First-principles data

We ran r2SCAN+SOC on a Cd dopant on an Ag site in Ba2AgZn3 (Fmmm, orthorhombic) (1 in every 4 substituted) (remark: doubtful: it includes the strain energy of another functional's geometry) and found that its substitution energy is -0.05 eV. When a Nb dopant on an Ag site in orthorhombic AgAlO2 (1 in every 8 substituted) is calculated with DFT-r2SCAN, the substitution energy is 0.39 eV. We ran DFT-PBEsol on Cr on a lattice site (7-fold site) in α-rhombohedral B (1 in every 48 substituted) and found that its substitution energy is 1.94 eV. We ran DFT-PBEsol on a Cd dopant on a Ga site (next to 8 Ir and 4 V) in VIr4Ga3 (C2/m, monoclinic) (1 in every 12 substituted) (remark: doubtful: it relaxed to a cell whose proportions differ from the given one's by over 8%) and found that its substitution energy is 1.64 eV. When a Zr dopant on a Hf site in HfTaC2 (R-3m, rhombohedral) (1 in every 7 substituted) is calculated with DFT-PBEsol, the substitution energy is 0.15 eV. We ran DFT-HSE06 on a Mn dopant on a Ti site in TiS2 (I4_1/amd, tetragonal) (1 in every 8 substituted) (remark: doubtful: it includes the strain energy of another functional's geometry) and found that its substitution energy is 3.00 eV. When a Zn dopant on an Al site in HfRuCoAl (F-43m, cubic) (1 in every 8 substituted) is calculated with DFT-PBEsol, the substitution energy is 1.34 eV. We ran DFT-HSE06 on an Y dopant on a Ti site in L12 TiPt3 (1 in every 8 substituted) (remark: doubtful) and found that its substitution energy is -0.81 eV. We ran r2SCAN+SOC on a Sn dopant on a Si site (4-fold site) in CoPdGe2Si2 (R3m, rhombohedral) (1 in every 8 substituted) (remark: doubtful: it includes the strain energy of another functional's geometry) and found that its substitution energy is 0.47 eV. When a Li dopant on a Mg site in CsK3Mg2Pb2 (Pm, monoclinic) (1 in every 8 substituted) is calculated with DFT-r2SCAN, the substitution energy is 0.29 eV. We ran DFT-r2SCAN on a Ru dopant on an Ir site in La5Ir2O12 (C2/m, monoclinic) (1 in every 4 substituted) (remark: doubtful: the cells may be in different spin or electronic states, so their differences needn't come from the stated change) and found that its substitution energy is -1.37 eV. When a Zr dopant on a Ga site in B2 CoGa (Pm-3m, cubic) (1 in every 16 substituted) is calculated with DFT-r2SCAN (remark: doubtful: the cells may be in different spin or electronic states, so their differences needn't come from the stated change), the substitution energy is -0.81 eV. We ran DFT-PBEsol on a P dopant on a N site (site 3 of 4) in Sr2NbN3 (C2/c, monoclinic) (1 in every 12 substituted) and found that its substitution energy is 0.71 eV. When a Ga dopant on a Ge site (site 6 of 7) in Ge7S2Se2Te3 (Cm, monoclinic) (1 in every 28 substituted) is calculated with DFT-HSE06 (remark: doubtful: it includes the strain energy of another functional's geometry), the substitution energy is -0.04 eV. When a Ge dopant on a Sn site (8-fold site) in Y2Sc4Sn3O2 (I4/mmm, tetragonal) (1 in every 9 substituted) is calculated with DFT-r2SCAN, the substitution energy is -0.57 eV. We ran DFT-HSE06 on an As dopant on a N site (site 4 of 4) in ordered Ga0.25Al0.75N (Cc, monoclinic) (1 in every 16 substituted) (remark: doubtful: it includes the strain energy of another functional's geometry) and found that its substitution energy is 5.19 eV. We ran rVV10 on a Co dopant on a Pd site in delta-Pd2Al3 (P-3m1, trigonal) (1 in every 18 substituted) (remark: doubtful: it includes the strain energy of another functional's geometry) and found that its substitution energy is 0.58 eV. When an In dopant on a Ga site in BaAu2GaGe (Cmme, orthorhombic) (1 in every 6 substituted) is calculated with DFT-r2SCAN, the substitution energy is 0.00 eV. We ran r2SCAN+rVV10+SOC on a Ge dopant on a Rh site in B2 RhAl (1 in every 32 substituted) (remark: doubtful) and found that its substitution energy is 3.94 eV. When a Zr dopant on a Mn site in CrB-type MnB (1 in every 12 substituted) is calculated with DFT-r2SCAN, the substitution energy is 1.20 eV. When Ag substituting for Pt in PtCu6 (R-3m) (1 in 4) is calculated with DFT-r2SCAN, the substitution energy is 1.01 eV. We ran r2SCAN+D3(BJ)+SOC on Sb substituting for N in wurtzite InN (P63mc) (1 in 18) (remark: doubtful: it includes the strain energy of another functional's geometry) and found that its substitution energy is 2.85 eV. We ran MACE-MPA-0 (machine-learned potential) on a Cr dopant on a Mo site in Ta3W3Mo (R3m, rhombohedral) (1 in every 4 substituted) and found that its substitution energy is 0.63 eV. We ran DFT-PBEsol on a S dopant on an O site in BaBi2O6 (P-31m, trigonal) (1 in every 18 substituted) and found that its substitution energy is 1.82 eV. We ran DFT-HSE06 on Y substituting for Ta in rock-salt TaC (Fm-3m) (1 in 16) (remark: doubtful) and found that its substitution energy is 0.95 eV. When a S dopant on an O site (site 7 of 9) in YLuO3 (Cm, monoclinic) (1 in every 18 substituted) is calculated with r2SCAN+D3(BJ)-ATM, the substitution energy is 4.60 eV. When a Si dopant on a Ge site in Sc3GeTe2 (C2/c, monoclinic) (1 in every 6 substituted) is calculated with DFT (LDA) (remark: doubtful: it includes the strain energy of another functional's geometry), the substitution energy is 0.38 eV. We ran DFT-HSE06 on a Cu dopant on an Au site in MnPd9Au2 (P4/mmm, tetragonal) (1 in every 4 substituted) and found that its substitution energy is -0.10 eV. We ran DFT-HSE06 on an In dopant on a Ge site in TaGe2 (P3_212, trigonal) (1 in every 18 substituted) and found that its substitution energy is 0.86 eV. We ran DFT-HSE06 on a Co dopant on a Ru site in LiLa2RuO6 (C2/m, monoclinic) (1 in every 4 substituted) (remark: not the ground state; doubtful: it includes the strain energy of another functional's geometry) and found that its substitution energy is 2.01 eV. When a Fe dopant on a Cu site in delafossite LaCuO2 (1 in every 8 substituted) is calculated with DFT-HSE06 (remark: doubtful: it includes the strain energy of another functional's geometry), the substitution energy is 0.14 eV. When a W dopant on a Nb site (site 4 of 4) in ZrTaNb4N6 (P3m1, trigonal) (1 in every 16 substituted) is calculated with r2SCAN-L (remark: doubtful: it includes the strain energy of another functional's geometry), the substitution energy is 2.24 eV.